DFT results

| Crystal | Space group | System | Functional | Remark | Result |
|---|---|---|---|---|---|
| K2ScCuI6 | Fm-3m, cubic | with the lattice vectors of K2YCuI6 | PBEsol | - | mean distance to the nearest neighbour 3.111 Å; mean distance from the Sc site to its 6 nearest neighbours 2.904 Å |
| TiIr2NiSi4 | Pm, monoclinic | - | SevenNet-l3i5 (machine-learned potential) | doubtful: it relaxed to a cell whose proportions differ from the given one's by over 8%; without LO-TO splitting | highest zone-center phonon frequency 478 cm-1 |